First-principles data

Task: estimate the r2SCAN+rVV10 result for a-Ge₃₂Se₆₈ (at.%) (remark: a learned potential made the glass; this method failed its lab check; its conductivities tend to be low).
Answer: Allen-Feldman thermal conductivity (100 K) 0.131 W/(m K), Allen-Feldman thermal conductivity (150 K) 0.142 W/(m K), Allen-Feldman thermal conductivity (200 K) 0.147 W/(m K), Allen-Feldman thermal conductivity (250 K) 0.150 W/(m K), Allen-Feldman thermal conductivity (400 K) 0.153 W/(m K) and Allen-Feldman thermal conductivity (500 K) 0.154 W/(m K)

Q: What does r2SCAN+rVV10 give for a-(SiO₂)₀.₇₈₈(Na₂O)₀.₁₈₂(B₂O₃)₀.₀₃ (remark: a learned potential made the glass; this method failed its lab check; its conductivities tend to be low)?
A: The Allen-Feldman thermal conductivity (100 K) is 0.434 W/(m K), the Allen-Feldman thermal conductivity (150 K) is 0.586 W/(m K), the Allen-Feldman thermal conductivity (200 K) is 0.688 W/(m K), the Allen-Feldman thermal conductivity (250 K) is 0.762 W/(m K), the Allen-Feldman thermal conductivity (400 K) is 0.893 W/(m K) and the Allen-Feldman thermal conductivity (500 K) is 0.940 W/(m K).

Q: What does r2SCAN+rVV10 give for a-Hf₀.₈₂Lu₀.₁₈O₀.₇₆N₀.₇₆ (remark: a learned potential made the glass; this method failed its lab check; its conductivities tend to be low)?
A: The Allen-Feldman thermal conductivity (100 K) is 0.413 W/(m K), the Allen-Feldman thermal conductivity (150 K) is 0.549 W/(m K), the Allen-Feldman thermal conductivity (200 K) is 0.655 W/(m K), the Allen-Feldman thermal conductivity (250 K) is 0.733 W/(m K), the Allen-Feldman thermal conductivity (400 K) is 0.861 W/(m K) and the Allen-Feldman thermal conductivity (500 K) is 0.900 W/(m K).

Task: estimate the r2SCAN+rVV10 result for amorphous Ge50Si11S39 (remark: a learned potential made the glass; this method failed its lab check; its conductivities tend to be low).
Answer: Allen-Feldman thermal conductivity (600 K) 0.265 W/(m K)

Task: estimate the r2SCAN+rVV10 result for amorphous Al61Si25Ti14 oxide (remark: a learned potential made the glass; this method failed its lab check; its conductivities tend to be low).
Answer: Allen-Feldman thermal conductivity (100 K) 0.490 W/(m K), Allen-Feldman thermal conductivity (150 K) 0.746 W/(m K), Allen-Feldman thermal conductivity (200 K) 0.940 W/(m K), Allen-Feldman thermal conductivity (250 K) 1.08 W/(m K), Allen-Feldman thermal conductivity (400 K) 1.33 W/(m K) and Allen-Feldman thermal conductivity (500 K) 1.41 W/(m K)

Q: What does r2SCAN+rVV10 give for amorphous In43Zn39Sn18 oxide (remark: a learned potential made the glass; this method failed its lab check; its conductivities tend to be low)?
A: The Allen-Feldman thermal conductivity (100 K) is 0.445 W/(m K), the Allen-Feldman thermal conductivity (150 K) is 0.579 W/(m K), the Allen-Feldman thermal conductivity (200 K) is 0.671 W/(m K), the Allen-Feldman thermal conductivity (250 K) is 0.733 W/(m K), the Allen-Feldman thermal conductivity (400 K) is 0.828 W/(m K) and the Allen-Feldman thermal conductivity (500 K) is 0.855 W/(m K).

Q: What does r2SCAN+rVV10 give for amorphous Si86B14 oxide (remark: a learned potential made the glass; this method failed its lab check; its conductivities tend to be low)?
A: The Allen-Feldman thermal conductivity (100 K) is 0.437 W/(m K), the Allen-Feldman thermal conductivity (150 K) is 0.605 W/(m K), the Allen-Feldman thermal conductivity (200 K) is 0.723 W/(m K), the Allen-Feldman thermal conductivity (250 K) is 0.810 W/(m K), the Allen-Feldman thermal conductivity (400 K) is 0.967 W/(m K) and the Allen-Feldman thermal conductivity (500 K) is 1.03 W/(m K).

Q: What does r2SCAN+rVV10 give for amorphous Zn56Si24In12Ga8 oxide (remark: a learned potential made the glass; this method failed its lab check; its conductivities tend to be low)?
A: The Allen-Feldman thermal conductivity (600 K) is 0.746 W/(m K).

Q: What does r2SCAN+rVV10 give for a-P₉Se₉₁ (at.%) (remark: a learned potential made the glass; this method failed its lab check; its conductivities tend to be low)?
A: The Allen-Feldman thermal conductivity (600 K) is 0.136 W/(m K).

Q: What does r2SCAN+rVV10 give for amorphous Ti80Zr20 oxide (remark: a learned potential made the glass; this method failed its lab check; its conductivities tend to be low)?
A: The Allen-Feldman thermal conductivity (100 K) is 0.511 W/(m K), the Allen-Feldman thermal conductivity (150 K) is 0.756 W/(m K), the Allen-Feldman thermal conductivity (200 K) is 0.938 W/(m K), the Allen-Feldman thermal conductivity (250 K) is 1.07 W/(m K), the Allen-Feldman thermal conductivity (400 K) is 1.28 W/(m K) and the Allen-Feldman thermal conductivity (500 K) is 1.34 W/(m K).

Task: estimate the r2SCAN+rVV10 result for an amorphous solid of 21.0% Se, 79.0% Te by atoms (remark: a learned potential made the glass; this method failed its lab check; its conductivities tend to be low).
Answer: Allen-Feldman thermal conductivity (100 K) 0.141 W/(m K), Allen-Feldman thermal conductivity (150 K) 0.146 W/(m K), Allen-Feldman thermal conductivity (200 K) 0.148 W/(m K), Allen-Feldman thermal conductivity (250 K) 0.149 W/(m K), Allen-Feldman thermal conductivity (400 K) 0.150 W/(m K) and Allen-Feldman thermal conductivity (500 K) 0.150 W/(m K)

Q: What does r2SCAN+rVV10 give for a-C₅₄Si₄₆ (mass density 2.572 g cm⁻³) (remark: a learned potential made the glass; the glass is under strong stress; this method failed its lab check; its conductivities tend to be low)?
A: The Allen-Feldman thermal conductivity (600 K) is 1.53 W/(m K).

Q: What does r2SCAN+rVV10 give for a-ZrO₂–TiO₂–SiO₂ (58 mol% ZrO₂, 30 mol% TiO₂, 12 mol% SiO₂) (remark: a learned potential made the glass; this method failed its lab check; its conductivities tend to be low)?
A: The Allen-Feldman thermal conductivity (100 K) is 0.468 W/(m K), the Allen-Feldman thermal conductivity (150 K) is 0.674 W/(m K), the Allen-Feldman thermal conductivity (200 K) is 0.824 W/(m K), the Allen-Feldman thermal conductivity (250 K) is 0.930 W/(m K), the Allen-Feldman thermal conductivity (400 K) is 1.10 W/(m K) and the Allen-Feldman thermal conductivity (500 K) is 1.16 W/(m K).

Q: What does r2SCAN+rVV10 give for amorphous Hf50Lu38Al12 oxynitride with 50% N (remark: a learned potential made the glass; this method failed its lab check; its conductivities tend to be low)?
A: The Allen-Feldman thermal conductivity (600 K) is 0.830 W/(m K).

Q: What does r2SCAN+rVV10 give for a-Si₈₆N₁₄ (mass density 2.344 g cm⁻³) (remark: a learned potential made the glass; this method failed its lab check; its conductivities tend to be low)?
A: The Allen-Feldman thermal conductivity (600 K) is 0.830 W/(m K).

Task: estimate the r2SCAN+rVV10 result for a-Sb₆₀Se₄₀ (remark: a learned potential made the glass; this method failed its lab check; its conductivities tend to be low).
Answer: Allen-Feldman thermal conductivity (600 K) 0.183 W/(m K)

Task: estimate the r2SCAN+rVV10 result for a-(HfO₂)₀.₉₄₇(Y₂O₃)₀.₀₅₃ (remark: a learned potential made the glass; this method failed its lab check; its conductivities tend to be low).
Answer: Allen-Feldman thermal conductivity (600 K) 1.04 W/(m K)

Q: What does r2SCAN+rVV10 give for a-Sb₂₃Te₇₇ (at.%) (remark: a learned potential made the glass; this method failed its lab check; its conductivities tend to be low)?
A: The Allen-Feldman thermal conductivity (600 K) is 0.162 W/(m K).

Task: estimate the r2SCAN+rVV10 result for a-(HfO₂)₀.₉₇₄(Nb₂O₅)₀.₀₂₆ (remark: a learned potential made the glass; this method failed its lab check; its conductivities tend to be low).
Answer: Allen-Feldman thermal conductivity (600 K) 1.05 W/(m K)

Q: What does r2SCAN+rVV10 give for a-(SiO₂)₀.₇₄₆(ZrO₂)₀.₁₇₃(Al₂O₃)₀.₀₈₁ (remark: a learned potential made the glass; this method failed its lab check; its conductivities tend to be low)?
A: The Allen-Feldman thermal conductivity (100 K) is 0.439 W/(m K), the Allen-Feldman thermal conductivity (150 K) is 0.604 W/(m K), the Allen-Feldman thermal conductivity (200 K) is 0.718 W/(m K), the Allen-Feldman thermal conductivity (250 K) is 0.800 W/(m K), the Allen-Feldman thermal conductivity (400 K) is 0.947 W/(m K) and the Allen-Feldman thermal conductivity (500 K) is 1.00 W/(m K).

Task: estimate the r2SCAN+rVV10 result for a-(Al₂O₃)₀.₂₃₁(SiO₂)₀.₄₆₂(Y₂O₃)₀.₂(P₂O₅)₀.₁₀₈ (remark: a learned potential made the glass; this method failed its lab check; its conductivities tend to be low).
Answer: Allen-Feldman thermal conductivity (600 K) 0.902 W/(m K)

Task: estimate the r2SCAN+rVV10 result for amorphous Al63Si37 oxynitride with 11% N (remark: a learned potential made the glass; this method failed its lab check; its conductivities tend to be low).
Answer: Allen-Feldman thermal conductivity (100 K) 0.502 W/(m K), Allen-Feldman thermal conductivity (150 K) 0.775 W/(m K), Allen-Feldman thermal conductivity (200 K) 0.982 W/(m K), Allen-Feldman thermal conductivity (250 K) 1.13 W/(m K), Allen-Feldman thermal conductivity (400 K) 1.40 W/(m K) and Allen-Feldman thermal conductivity (500 K) 1.48 W/(m K)

Q: What does r2SCAN+rVV10 give for amorphous Zn75Si17Sn8 oxide (remark: a learned potential made the glass; this method failed its lab check; its conductivities tend to be low)?
A: The Allen-Feldman thermal conductivity (100 K) is 0.435 W/(m K), the Allen-Feldman thermal conductivity (150 K) is 0.550 W/(m K), the Allen-Feldman thermal conductivity (200 K) is 0.623 W/(m K), the Allen-Feldman thermal conductivity (250 K) is 0.673 W/(m K), the Allen-Feldman thermal conductivity (400 K) is 0.749 W/(m K) and the Allen-Feldman thermal conductivity (500 K) is 0.773 W/(m K).

Q: What does r2SCAN+rVV10 give for a-Al₀.₅₂Si₀.₃Y₀.₁₈O₁.₃₅N₀.₂ (remark: a learned potential made the glass; this method failed its lab check; its conductivities tend to be low)?
A: The Allen-Feldman thermal conductivity (600 K) is 1.25 W/(m K).

Task: estimate the r2SCAN+rVV10 result for a-Si₀.₅₁Al₀.₄₉O₁.₀₅N₀.₄₇ (remark: a learned potential made the glass; this method failed its lab check; its conductivities tend to be low).
Answer: Allen-Feldman thermal conductivity (100 K) 0.485 W/(m K), Allen-Feldman thermal conductivity (150 K) 0.757 W/(m K), Allen-Feldman thermal conductivity (200 K) 0.963 W/(m K), Allen-Feldman thermal conductivity (250 K) 1.12 W/(m K), Allen-Feldman thermal conductivity (400 K) 1.38 W/(m K) and Allen-Feldman thermal conductivity (500 K) 1.47 W/(m K)

Q: What does r2SCAN+rVV10 give for amorphous Si51La36Al13 oxide (remark: a learned potential made the glass; this method failed its lab check; its conductivities tend to be low)?
A: The Allen-Feldman thermal conductivity (100 K) is 0.359 W/(m K), the Allen-Feldman thermal conductivity (150 K) is 0.477 W/(m K), the Allen-Feldman thermal conductivity (200 K) is 0.559 W/(m K), the Allen-Feldman thermal conductivity (250 K) is 0.617 W/(m K), the Allen-Feldman thermal conductivity (400 K) is 0.718 W/(m K) and the Allen-Feldman thermal conductivity (500 K) is 0.753 W/(m K).

Task: estimate the r2SCAN+rVV10 result for a-C₇₄H₂₆ (mass density 2.023 g cm⁻³) (remark: a learned potential made the glass; this method failed its lab check; its conductivities tend to be low).
Answer: Allen-Feldman thermal conductivity (600 K) 1.90 W/(m K)

Task: estimate the r2SCAN+rVV10 result for a-O₆₃.₆₄Y₁₈.₁₈Si₁₈.₁₈ (remark: a learned potential made the glass; this method failed its lab check; its conductivities tend to be low).
Answer: Allen-Feldman thermal conductivity (100 K) 0.412 W/(m K), Allen-Feldman thermal conductivity (150 K) 0.549 W/(m K), Allen-Feldman thermal conductivity (200 K) 0.640 W/(m K), Allen-Feldman thermal conductivity (250 K) 0.703 W/(m K), Allen-Feldman thermal conductivity (400 K) 0.810 W/(m K) and Allen-Feldman thermal conductivity (500 K) 0.847 W/(m K)

Task: estimate the r2SCAN+rVV10 result for amorphous Hf70Zr19Nb11 oxide (remark: a learned potential made the glass; this method failed its lab check; its conductivities tend to be low).
Answer: Allen-Feldman thermal conductivity (100 K) 0.427 W/(m K), Allen-Feldman thermal conductivity (150 K) 0.598 W/(m K), Allen-Feldman thermal conductivity (200 K) 0.728 W/(m K), Allen-Feldman thermal conductivity (250 K) 0.824 W/(m K), Allen-Feldman thermal conductivity (400 K) 0.978 W/(m K) and Allen-Feldman thermal conductivity (500 K) 1.03 W/(m K)

Task: estimate the r2SCAN+rVV10 result for a-Ge₃₉Te₃₂Se₂₉ (at.%) (remark: a learned potential made the glass; this method failed its lab check; its conductivities tend to be low).
Answer: Allen-Feldman thermal conductivity (100 K) 0.132 W/(m K), Allen-Feldman thermal conductivity (150 K) 0.139 W/(m K), Allen-Feldman thermal conductivity (200 K) 0.142 W/(m K), Allen-Feldman thermal conductivity (250 K) 0.143 W/(m K), Allen-Feldman thermal conductivity (400 K) 0.145 W/(m K) and Allen-Feldman thermal conductivity (500 K) 0.145 W/(m K)

Q: What does r2SCAN+rVV10 give for a-(SiO₂)₀.₈₆₆(MgO)₀.₁₀₃(P₂O₅)₀.₀₃₁ (remark: a learned potential made the glass; this method failed its lab check; its conductivities tend to be low)?
A: The Allen-Feldman thermal conductivity (100 K) is 0.430 W/(m K), the Allen-Feldman thermal conductivity (150 K) is 0.602 W/(m K), the Allen-Feldman thermal conductivity (200 K) is 0.722 W/(m K), the Allen-Feldman thermal conductivity (250 K) is 0.809 W/(m K), the Allen-Feldman thermal conductivity (400 K) is 0.965 W/(m K) and the Allen-Feldman thermal conductivity (500 K) is 1.02 W/(m K).

Task: estimate the r2SCAN+rVV10 result for a-As₂₉S₇₁ (at.%) (remark: a learned potential made the glass; this method failed its lab check; its conductivities tend to be low).
Answer: Allen-Feldman thermal conductivity (100 K) 0.149 W/(m K), Allen-Feldman thermal conductivity (150 K) 0.162 W/(m K), Allen-Feldman thermal conductivity (200 K) 0.169 W/(m K), Allen-Feldman thermal conductivity (250 K) 0.172 W/(m K), Allen-Feldman thermal conductivity (400 K) 0.176 W/(m K) and Allen-Feldman thermal conductivity (500 K) 0.177 W/(m K)